Simulation summary

formula & space group & system & theory & remark & electron affinity [eV] \\
\hline
alpha-cristobalite beryllium fluoride (001) & - & slab thickness = 6.6 Å & PBEsol & - & 2.36 \\
As1 I1 Sr2 (11$\bar{2}$0) & No. 166 & slab thickness = 4.6 Å & PBEsol & - & 2.30 \\
Hf1 S3 Se3 Zr2 & No. 146 & sheet, 3L & rVV10 & doubtful & 5.31 \\
Rb2AgRhCl6 & P-3m1 & (10-10) surface, 12.0 Å film & PBEsol & - & 3.45 \\